With r²SCAN, we obtain for a Ga atom (bonded to 5 O; 3.93 Å from the defect) at an O vacancy (charge +2; the missing O was bonded to 3 Ga; nearest metals Ga at 1.8 Å, Ga at 1.9 Å, Ga at 2.6 Å, Ga at 3.2 Å and Ga at 3.3 Å) in amorphous Ga-Zn oxide (Ga:Zn = 5:1) (remark: such values missed their lab check; a learned potential made the glass; includes a lasting rearrangement of the glass) a quadrupole coupling C_Q of ⁷¹Ga of -17.5 MHz and a field-gradient asymmetry η of 0.35.
With LAK on r2SCAN geometries, we obtain for a Ga atom (bonded to 6 O; 2.92 Å from the defect) at interstitial H (charge -1; as H on metal; nearest metals Ga at 1.6 Å, Ga at 1.9 Å, Ga at 2.6 Å, Ga at 2.9 Å and Ga at 3.0 Å) in amorphous In-Ga oxide (In:Ga = 1:5) (remark: such values missed their lab check; a learned potential made the glass; usually not the lowest form at this charge; the sign means little, as η is near 1) a quadrupole coupling C_Q of ⁷¹Ga of 4.2 MHz.